We ran PET-MAD-S 1.6 (machine-learned potential) on Cu₃Au₃Li₄Ge₂ (Cm) (biaxially strained by +2.4% in the (010) plane) and found that its atomic volume is 16.7 Å³ per atom. We ran EAM (force field) on AlCuCo (P3m1) (remark: doubtful: it relaxed to a cell whose proportions differ from the given one's by over 8%) and found that its second-order elastic constant C44 is 25.61 GPa, its ν_VRH is 0.338, its polycrystalline longitudinal sound velocity is 4.414 km/s, its v_t (polycrystal) is 2.186 km/s and its θ_D from elastic constants is 309.8 K. We ran WC on CuAu-ordered InAgSe₂ and found that its softest optical mode frequency at q = 0 (negative if unstable) is 30.65 1/cm. When Sb₂TaMoO₈ (I4̄) is calculated with SevenNet-l3i5 (machine-learned potential), the atomic volume is 13.1 Å³ per atom. When AlW₃C₂ (P6₃/mmc) is calculated with DFT (PBE), the formation energy from the elements is 0.10 eV/atom. We ran HSE06@PBE on Sn₂PbBaO₆ (Amm2) and found that its calculated band gap is 2.28 eV. We ran DFT-LDA on PdCoRu₂Si₈ (P2/m) and found that its formation energy from the elements is -0.40 eV/atom. We ran DFT (PBEsol) on VTaN₂ (P6̄m2) and found that its D(E) averaged from about 0.2 eV below to about 0.2 eV above E_F is 0.093 states/eV per atom.